Calculated properties

Formula  Space group  System  experiment  Method  Remark  Result
Fe5Co4Pd  P4/mmm  -0.5% biaxial strain in the (001) plane  -  DFT-LDA  -  magnetic moment per atom 2.06 μ_B/atom
TiNbC  P3m1  -  -  SevenNet-0 (machine-learned potential)  -  lowest optical-branch frequency at the BZ center (negative for an imaginary mode) 207.8 cm⁻¹
beta-Si₃N₄  -  initial space group P63/m  -  GGA-PBE  -  ΔE (vs. P31c phase) -0.24 meV per atom
Ba₂TiTe₄  I4/mmm  lattice parameters set to Ba₂ZrTe₄ values  -  GGA-PBEsol  -  mean NN distance 2.963 angstrom; Ti-site bond length averaged over the 6 nearest neighbours 2.774 angstrom
ordered TiVS₃.₅Se₀.₅  Pm  -  -  optB88-vdW  -  average DOS within approximately ±0.4 eV of the Fermi level 0.451 states/eV per atom; spin polarization ratio near the Fermi energy -11.42 %; largest on-site spin moment 0.686 Bohr magnetons
Pt2LiZn  P4/mmm  -  -  r²SCAN  -  enthalpy of formation -0.60 eV/atom
TiSi3O8  P3m1  P3m1 order with 50% unlike pairs  -  MACE-MPA-0+D3(BJ) (machine-learned potential)  -  V/N 18.8 Å3/atom
Na₄SnS₄  P4̄2₁c  under uniaxial strain of +2% in the [110] direction, other dimensions fixed  -  r²SCAN  -  direction-averaged hole mass mh (harmonic mean) 1.151 m0
Ga4TeSeS2  P3m1  +1.6% biaxial strain in the (0001) plane  -  PBE+D3(BJ)  -  lattice parameter a 3.837 angstrom; c 31.14 angstrom; ρ_calc 4.596 g/cm^3; mean NN distance 2.463 angstrom; minimum first-shell distance around S 2.422 angstrom; longest S bond length in the first coordination shell 2.423 angstrom
LaYGa2O6  Fm-3m  -  -  GGA-PBEsol  -  direction-averaged hole mass mh (harmonic mean) 0.794 m0
rock-salt YN  Fm-3m  -  band gap 1.5 eV  GGA-PBEsol  doubtful: the gap is so narrow that the bands may be crossed or inverted  calculated bandgap 0.09 eV
WPCl  P-6m2  at 1 GPa  -  PBE+D3(BJ)  -  lattice parameter a 3.000 angstrom; c 12.79 angstrom; ρ_calc 8.334 g/cm^3; mean NN distance 2.499 angstrom; minimum first-shell distance around P 2.479 angstrom; longest P bond length in the first coordination shell 2.479 angstrom
Fe2Ni  I4/mmm  started as Fmmm  -  WC  -  calculated bandgap 0.00 eV
Li₂TiMoO₆  P4/mmm  -  -  WC  -  calculated bandgap 0.00 eV
MgIn₂SbP  P6₃mc  -  -  GGA-PBE  -  enthalpy of formation -0.16 eV/atom
Mg₂Zn₂Si₄P₃N₅  P1  [100] axis strained uniaxially by +2%  -  GGA-PBE  doubtful  direction-averaged hole mass mh (harmonic mean) 2.526 m0
4H-ZnS  -  -  -  GGA-PBE  -  lowest optical-branch frequency at the BZ center (negative for an imaginary mode) 55.60 cm⁻¹
WSeTe  -  ultrathin sheet, uniaxial ε = +6% along the shortest lattice translation  -  PW91  -  energy difference ΔE with respect to the unstrained lattice 24.77 meV per atom; 2D uniaxial stress σ (positive in tension) 3.873 N/m
Al₂B₂N₃P  P3m1  -  -  PET-OMat-S (machine-learned potential)  -  Voigt–Reuss–Hill shear modulus 60.89 GPa; polycrystalline Young's modulus (Hill) 165.0 GPa; C11 289.3 GPa; C12 163.2 GPa; C13 96.36 GPa; C33 417.3 GPa
ordered Cs₀.₅Li₀.₅TaO₃  Fm3̄m  -  -  GGA-PBEsol  -  V/N 13.0 Å3/atom
MnBiTe3  C2/m  +3% shear strain between [001] and [010]  -  rev-vdW-DF2  -  magnetic moment per atom 0.00 μ_B/atom
In3Al2As2Sb3  R3m  -  -  PBE+D3  -  calculated bandgap 0.00 eV
BaSnF₆  R3̄  ε_biax = +1.5% in the (0001) plane, all other strains zero  -  GGA-PBE  -  calculated Eg (direct) 4.914 eV
Mo₂IrCo  P3m1  -  -  GGA-PBEsol  -  V/N 13.9 Å3/atom
CuInO₃  R3m  -  -  GGA-PBE  -  average DOS within approximately ±0.2 eV of the Fermi level 0.384 states/eV per atom
Pb2ZrTiO6  Pmm2  -  -  PET-MAD-S 1.6 (machine-learned potential)  -  V/N 13.8 Å3/atom
RhCo  P3̄m1  -  -  SevenNet-0 (machine-learned potential)  -  V/N 12.7 Å3/atom
Hg₆S₂SeTe₃  Cm  -  -  SevenNet-0 (machine-learned potential)  -  enthalpy of formation -0.16 eV/atom
CrS2  P-3m1  -  -  rev-vdW-DF2  -  magnetic moment per atom 0.68 μ_B/atom
CaSrNF  R3m  +0.5% biaxial strain in the (0001) plane  -  GGA-PBEsol  without LO-TO splitting  highest phonon wavenumber at q = 0 (without LO–TO splitting) 447 cm⁻¹
ellisite (Tl3AsS3)  R3m  at 6 GPa  -  HSE06@PBE  -  calculated bandgap 0.82 eV
LiAu₂N  P4/mmm  -  -  MACE-MPA-0 (machine-learned potential)  -  C44 14.73 GPa; Voigt-Reuss-Hill Poisson ratio ν_VRH 0.346; vL (polycrystal) 3.095 km s⁻¹; transverse elastic wave velocity in the polycrystal 1.500 km s⁻¹; θD^el 191.3 K